[PBE] Ca5ZnO6 (P-6m2), +3% biaxial strain in the (0001) plane, other dimensions held: me* = 0.48 mₑ
[LDA] GaLi2O4Sc (No. 12): me* = 0.47 mₑ
[r²SCAN+rVV10] ordered Al0.625In0.125Ga0.25Sb0.25As0.75 (No. 6), -1% uniaxial strain along [010] (remark: doubtful): me* = 0.11 mₑ
[rev-vdW-DF2] nickel phosphorus triselenide (No. 146), -1.5% biaxial strain in the (0001) plane (remark: doubtful: the gap is so narrow that the bands may be inverted): me* = 0.54 mₑ
[PBEsol] tungsten trioxide (No. 129), -0.75% biaxial strain in the (001) plane (remark: doubtful): me* = 0.24 mₑ; vs experiment: unstrained WO3 (P21/c): electron mass 0.9 m_e (298 K, approximate value)
[PBE+D3(BJ)] Al2SeS (R3m), +1.2% biaxial strain in the (0001) plane: me* = 0.48 mₑ
[PBEsol] cubic barium zirconate: me* = 0.47 mₑ
[PBE] wurtzite CdS (P63mc): me* = 0.12 mₑ; vs experiment: electron mass 0.2 m_e (0 K)
[PBE] Al2GaN3 (No. 156), +0.5% biaxial strain in the (0001) plane: me* = 0.27 mₑ
[PBE] In2N3Y (No. 71) (remark: doubtful: the gap is so narrow that the bands may be inverted): me* = 0.08 mₑ
[PBE] Br6GeK2 (No. 128): me* = 0.50 mₑ
[revPBE] chalcopyrite MgSiN2 (I-42d), -1% uniaxial strain along [001] (remark: doubtful: the differences between the cells may be largely numerical noise or rounding): me* = 0.43 mₑ
[LDA] ordered ZnTe0.25S0.25Se0.5 (No. 156): me* = 0.11 mₑ
[PBE] ordered Ba2Mg0.5Zn0.5As2 (No. 23): me* = 0.37 mₑ
[vdW-DF-cx] Ga2AlN3 (Cc): me* = 0.20 mₑ
[PBEsol] high-temperature clinoenstatite (MgSiO3) (C2/c), +2% uniaxial strain along [010]: me* = 0.43 mₑ